Computed values

According to r2SCAN+rVV10, the reaction OH* + NH3 → NH2* + H2O (surface group's replacement) on (101) face of α-cristobalite (SiO2) bearing 4.9 single silanols (≡Si–OH) per square nanometre (in-plane supercell area of 1.63 nm²) (remark: charges from the smooth valence density) has a transition-state Bader charge of the reacting silicon atom of 3.21 e, a transition-state Bader charge of the reacting oxygen atom of -1.33 e, a transition-state Bader charge of the reacting nitrogen atom of -1.59 e and a transition-state Bader charge of the reacting hydrogen atom of 0.58 e.

At the r2SCAN+rVV10 level, the etch step Br2(g) → Br (on 1 N and 1 Si) + Br (on 1 Si) (Br2 breaking its Br-Br bond) on bare β-Si3N4(0001) (1.50 nm² cell) (remark: the surface is metastable, as it has a lower form; charges from the smooth valence density) shows a transition-state Bader charge q of the reacting silicon atom of 2.94 e and a transition-state Bader charge q of the reacting nitrogen atom of -2.18 e.